Simulation summary

compound	symmetry	method	remark	Hf2MnIr–Hf2MnNi mixing energy (Fm-3m endmembers as reference) [meV atom⁻¹]
orthorhombic Hf6Mn3Ni2Ir	Immm, #71	DFT-LDA	doubtful: it includes the strain energy of another functional's geometry	9.236